Within HSE06, Ti₄Bi₃Sb [R3] is found to have a calculated band gap of 0.0 eV.
Neutral antisite platinum on the magnesium sublattice (PtMg) in MgPt₃O₈ [R3̄m] (48-atom cell) was studied in r2SCAN+D3(BJ) (remark: doubtful), where its cell spin magnetic moment equals 2 μ_B.
Within r2SCAN, Sn substituting for Al (next to 2 Al, 4 B and 8 Fe) in Fe4Al3B2 [P4/mmm] (1 in 12) is found to have an a-axis lattice constant of 8.077 Å, a c-axis lattice parameter of 2.778 Å, an avg. dopant–NN distance (14 neighbors) of 2.514 Å and a relative variation of the volume per atom of 1.950 %.
Within r2SCAN, the (010) surface plane of BaPd₂Al [Pmmn] (10.4 Å film) is found to have an E_surf of 1.1 J/m^2.
Neutral antisite phosphorus on the cobalt sublattice (PCo) in CoRuP₂ [P2₁/m] (32-atom cell) was studied in vdW-DF-cx, where its density of states N(E) averaged over approximately E_F ± 0.4 eV equals 0.439 states/eV per atom.
Within PET-OMat-S (machine-learned potential), a neutral N interstitial in Au4Ag7Sb [C2/m] (36-atom cell, from the pure elements) is found to have a defect formation energy of 2.9 eV.
Within vdW-DF3-opt2, neutral antisite vanadium on the zinc sublattice in VPd₉Zn₂ [P4/mmm] (48-atom cell) is found to have a density of states N(E) averaged over approximately E_F ± 0.4 eV of 0.858 states/eV per atom.
A neutral iodine vacancy (VI) in Tb₂Co₂I [P6₃/mmc] (30-atom cell) was studied in PBEsol, where its density of states N(E) averaged over approximately E_F ± 0.4 eV equals 3.298 states/eV per atom, its spin polarization near E_F equals -75.66 %, its cell spin magnetic moment equals 75 μ_B and its maximum local spin moment equals 5.867 μ_B.
Within PBEsol, the (111) surface plane of MoZn₃ [Pm3̄m] (6.6 Å film) is found to have a work function Φ of 4.5 eV.
Within BEEF-vdW, a neutral carbon vacancy (VC) in Ti₃GaC [Cmmm] (30-atom cell) is found to have a density of states N(E) averaged over approximately E_F ± 0.4 eV of 0.832 states/eV per atom.
The (10-10) surface of Ti2Cu3Al [P63/mmc] (4.3 Å film) was studied in PBEsol+DMFT, where its max. long-lived d moment (PM state) equals 0.820 μ_B, its largest instantaneous d-shell moment m_inst equals 1.829 μ_B and its quasiparticle mass enhancement factor m*/m_b equals 1.748.
A substitutional antimony impurity at the sulfur site (SbS) (site 3 of 3) in Mg₂Pb₂S₃Se [Pm] (1 in 12) was studied in WC (remark: doubtful: it includes the strain energy of another functional's geometry), where its substitution energy equals 2.9 eV.
Within PBEsol, Sn substituting for Ga in BaAu2GaGe [Cmme] (1 in 6) is found to have a substitution energy of -0.1 eV.
The (100) surface plane of Ti₂Ga₃ [P4/m] (21.7 Å film) was studied in r2SCAN+SOC (remark: doubtful: it includes the strain energy of another functional's geometry), where its E_surf equals 1.7 J/m^2.
CuMnNiGeO6 [R3] was studied in r2SCAN (remark: not the ground state), where its density of states N(E) averaged over approximately E_F ± 0.4 eV equals 0.239 states/eV per atom, its spin polarization near E_F equals -95.39 % and its maximum local spin moment equals 2.856 μ_B.
AuCuS₄ [P2/c] was studied in HSE06, where its absorption edge at α = 10 μm⁻¹ equals 1.481 eV, its reflectivity at 589 nm equals 39.58 %, its RI at 589 nm equals 3.123, its extinction coefficient at 589 nm equals 1.918, its RI at 193 nm equals 2.086 and its extinction coefficient at 193 nm equals 1.355.
Within r2SCAN, TaAuAl [P4/nmm] is found to have a formation energy per atom of -0.3 eV/atom.
Within OFR2, a neutral tellurium vacancy (VTe) in Ag₃Te [Pm3̄m] (32-atom cell) is found to have a density of states N(E) averaged over approximately E_F ± 0.4 eV of 0.262 states/eV per atom.
The (010) surface plane of Ru₃NiAl₆ [Amm2] (4.3 Å film) was studied in r2SCAN, where its calculated band gap equals 0.0 eV.
Within r2SCAN, the (0001) surface of RhPd [P-3m1] (8.9 Å film) is found to have a calculated band gap of 0.0 eV.
Within PBEsol, the (010) surface plane of BaPt₂InSn [P2₁/m] (7.0 Å film) is found to have an E_surf of 0.9 J/m^2.
Within r2SCAN, Mn₂FeWO₆ [R3] is found to have a maximum local spin moment of 4.248 μ_B.
Within PET-OMat-S (machine-learned potential), Ta₂Mo₃ [R3̄m] is found to have an elastic stiffness constant C44 of 103.7 GPa, a Poisson's ratio (Voigt–Reuss–Hill average) of 0.330, a polycrystalline P-wave velocity of 5.186 km/s, a transverse wave speed c_T in a polycrystalline solid of 2.615 km/s and a Debye temperature from elastic constants of 341.8 K.
Within MVS, a substitutional arsenic impurity at the nitrogen site (AsN) (next to 4 Al) in Ga₂Al₃N₄P [I4̄m2] (25% As) is found to have a calculated gap between the highest occupied and lowest unoccupied levels of 0.000 eV.